First-principles data

PET-OMAD-S (machine-learned potential) predicts that ZnGeN2 in R-3m has a bulk modulus of 212 GPa. PET-OMAD-S (machine-learned potential) gives PbSn3Te4 in Pm-3m a bulk modulus of 42 GPa. PET-OMAD-S (machine-learned potential) predicts that GeO2 in I4_1/amd has a bulk modulus of 176 GPa. Measurements on GeO2 (amorphous) find a bulk modulus of 23 GPa. PET-OMAD-S (machine-learned potential) gives ordered Cs0.75Li0.25F in Pm-3m a bulk modulus of 26 GPa. PET-OMAD-S (machine-learned potential) gives ordered Cd0.5Hg0.5Te in P3m1 a bulk modulus of 40 GPa. GGA-PBEsol gives NbTiN in P3m1 a bulk modulus of 229 GPa. GGA-PBEsol gives B2NP in P-4m2 (-0.5% isotropic strain within the (001) plane) a bulk modulus of 243 GPa. PET-OMAD-S (machine-learned potential) predicts that cubic Li2S (at a pressure of 20 GPa) has a bulk modulus of 125 GPa. Experiment gives Li2S (Fm-3m) at ambient pressure a bulk modulus of 52 GPa.